Within r2SCAN+U, VIn₂ZnO₆ (space group P1) is found to have a highest phonon frequency of 773 cm-1, a highest longitudinal phonon frequency at gamma of 773 cm-1, a mean phonon frequency of 343 cm-1, a Debye temperature of the mean phonon frequency of 658 K, a widest phonon gap of 24 cm-1 and a zero point energy of 63.8 meV/atom.
Within r2SCAN+rVV10, Cu₂Ba₂Te₂S (space group C2/m) is found to have a vibrational free energy (50 K) of 19 meV/atom, a vibrational free energy (100 K) of 12 meV/atom, a vibrational free energy (200 K) of -18 meV/atom, a vibrational free energy (298 K) of -58 meV/atom, a vibrational free energy (600 K) of -228 meV/atom and a vibrational free energy (1000 K) of -513 meV/atom.
Ca2MgFe(CO3)4 (space group P-1) (at 300 K) was studied in r2SCAN+U, where its frequency below which heat is carried (50%) equals 76 cm-1 and its frequency below which heat is carried (90%) equals 194 cm-1.
Within r2SCAN + spin-orbit coupling, mobile electrons in Aurivillius-phase Ta₂Bi₂CaO₉ (space group Cmc2₁) is found to have a Seebeck coefficient at 600 K (doping 1e+18 per cm³) of -626 μV/K, a Seebeck coefficient at 600 K (doping 1e+19 per cm³) of -428 μV/K, a Seebeck coefficient at 600 K (doping 1e+20 per cm³) of -237 μV/K and a Seebeck coefficient at 600 K (doping 1e+21 per cm³) of -99 μV/K.